{"formula": "ZnO", "sg": "P42/mnm", "xc": "DFT-PBEsol", "density [g cm⁻³]": 5.444, "average nearest-neighbor distance ⟨d_NN⟩ [angstrom]": 1.942, "cell length a [angstrom]": 5.529, "unit-cell parameter c [angstrom]": 3.248, "shortest Zn nearest-neighbor distance [angstrom]": 1.942, "measured": "ZnO (hexagonal, P63mc): density = 5606 kg/m³ (293 K)"}
{"formula": "K5AuCO", "sg": "R3m", "xc": "DFT-PBE", "density [g cm⁻³]": 2.510, "average nearest-neighbor distance ⟨d_NN⟩ [angstrom]": 2.680, "cell length a [angstrom]": 5.128, "average O-site bond length (first coordination sphere) [angstrom]": 2.120}